crystal  space group  case  functional  remark  electron affinity [eV]
NpO2F2  R-3m  sheet, 3 layers  HISS  -  5.58
ordered Na0.8Li0.2I(1 0 0) surface  #71  thickness t = 4.4 Å  optB88-vdW  -  1.89
CdSnO3(11-20) surface  #161  thickness t = 11.1 Å  PBEsol+D3  -  5.67
NbCoTe2  #156  two-dimensional (2D) nanosheet, layer number N = 1  TM  doubtful  4.44